DFT results

| formula | symmetry | system | method | result |
|---|---|---|---|---|
| Mo2Ag2Cu | I4mm | at 12 GPa | r²SCAN+SOC | density of states within about 0.2 eV of the Fermi level 0.608 states/eV per atom |
| YPtPdIn | #216 | - | hybrid DFT (HSE06) | density of states within about 0.2 eV of the Fermi level 0.399 states/eV per atom; mean Fermi velocity 8.370 10⁵ m/s; shear modulus (Hill average) 31.99 GPa; Young's modulus (Hill average) 88.15 GPa; elastic constant C11 152.3 GPa; elastic constant C12 104.1 GPa |